formula; space group; system; theory; remark; result
rhombohedral Fe₄MgCaO₈; R3m, No. 160; -; PET-OMat-S (machine-learned potential); -; "Voigt–Reuss–Hill shear modulus 68.11 GPa; Young's modulus E in the Hill approximation 176.2 GPa; C11 246.9 GPa; C12 100.5 GPa; C13 85.00 GPa; C33 242.8 GPa"
monoclinic Al₂Cu₂SbPCl₂; C2, No. 5; +0.8% biaxial strain in the (100) plane; PET-OMat-S (machine-learned potential); -; V/N 26.0 Å³ per atom
Sr2HfSnO6; I4/m; -; RPBE; doubtful; reciprocal of the direction-averaged inverse hole effective mass 2.221 m₀
NaCO2; P21/c; -; WC; -; average electron effective mass 3.01 m₀